According to LDA (VWN), MoPBr (space group P-6m2) has a calculated electronic band gap of 0.00 eV.

At the DFT (LDA) level, cubic SnCaO3 (remark: doubtful) shows a harmonic mean of the directional hole effective masses of 0.991 m0.

According to DFT-PBEsol, Sn2Au3Ni3 (space group Amm2) has a volume of 15.5 Å3/atom.

According to SevenNet-l3i5 (machine-learned potential), Ni5Pt3CoFe3 (space group Pmm2) (-1.5% (001) biaxial strain) has an E(ε) − E(0) of 4.190 meV atom⁻¹ and a ⟨σ_∥⟩ (tension positive) of -3.719 GPa.

According to vdW-DF2, Hf5N5O2 (space group C2/m) (-0.5% uniaxial strain along [010]) has a density of electronic states g(E) within roughly 0.4 eV on either side of the Fermi level of 0.121 states/eV per atom, an E(ε) − E(0) of 0.421 meV atom⁻¹ and a longitudinal stress in uniaxial tension (+) or compression (−) of -2.217 GPa.

At the r2SCANh level, TiSi2O6 (space group C2) shows a calculated electronic band gap of 5.69 eV.

According to DFT-PBEsol, Mg4ZrN4 (space group P-43m) has an electron effective mass m* of 0.39 m0.

At the DFT-r2SCAN level, Cu7InO4 (space group C2/m) shows a harmonic mean of the directional hole effective masses of 1.520 m0.

According to DFT-PBEsol, B12GeC2 (space group Cm) (uniaxial [001] strain of -2.4%) has an electron effective mass m* of 0.45 m0.

According to SevenNet-l3i5+D3(BJ) (machine-learned potential), GaInO3 (space group R-3) (remark: without LO-TO splitting) has a highest Γ-point phonon frequency of 630 1/cm.

At the PET-OMat-S (machine-learned potential) level, Ni6FeMn (space group P4/mmm) (-1.2% (001) biaxial strain) shows an E(ε) − E(0) of 2.474 meV atom⁻¹ and a ⟨σ_∥⟩ (tension positive) of -3.067 GPa.

At the PET-OMAD-S (machine-learned potential) level, SnMg3Si2N6 (space group P31m) (-1% (11-20) biaxial strain) shows a volume of 11.6 Å3/atom.

According to SevenNet-l3i5+D3(BJ) (machine-learned potential), In4Te2SeS (space group P3m1) (-1.5% biaxial strain in the (0001) plane) has an E(ε) − E(0) of 2.592 meV atom⁻¹ and a ⟨σ_∥⟩ (tension positive) of -0.867 GPa.

According to DFT-r2SCAN, cubic diamond (C) has a calculated electronic band gap of 4.35 eV. Measurements on it find a band gap of 5.6 eV (diamond, 300 K).

According to PBE+SOC, SnGe4Te5 (space group I4/mmm) (remark: doubtful: it includes the strain energy of another functional's geometry) has a heat of formation of -0.11 eV/atom.

According to MACE-MPA-0 (machine-learned potential), Sn5CdO6 (space group Cm) has a heat of formation of -1.35 eV/atom.